First-principles data

K2Ta3WO12 (R-3m) by r²SCAN => volume 15.7 Å^3/atom
Zr3MnRu4 (P4/mmm) by r²SCAN => volume 16.5 Å^3/atom
Pb2Cu3O2(NO3)2(SeO3)2 (Cmc21) by r²SCAN+U+rVV10 => volume 14.6 Å^3/atom
LuZn3As3 (P6_3/mmc) by r²SCAN => volume 20.9 Å^3/atom
AcMgZn2In (I-4m2) by r²SCAN => volume 23.8 Å^3/atom
Ce3MnAlS7 (P63) by r²SCAN => volume 22.5 Å^3/atom
LiLa2VO6 (P-1) by r²SCAN => volume 14.0 Å^3/atom
ZrAuZnGa (Pmmm) by r²SCAN => volume 17.3 Å^3/atom